| Compound | Symmetry | Method | Remark | Energy of mixing from PbS and MgS in the Fm-3m structure [meV/atom] |
|---|---|---|---|---|
| MgPb3S4 | Pm-3m | LAK | doubtful: the cell and its end members may not have kept one structure | 156.2 |